formula & system & theory & remark & E$_{t}$ − E$_{v}$ (0/-1), 4H-SiC [eV] & E$_{t}$ − E$_{v}$ (-1/-2), 4H-SiC [eV] \\
\hline
C_Si defect near the polar-face SiO$_{2}$/4H-SiC interface & C-face (000-1) 4H-SiC/a-SiO$_{2}$ interface 2, site 2.3 Å into the SiO$_{2}$, bonded to 4 O & TASK & one site in one model; a metastable level in HSE06; includes a wider rearrangement of the stack; involves a charge that breaks a bond of the interface's own; not converged with the cell's size; the same calculation in HSE06 missed its lab check & 1.50 & 2.16 \\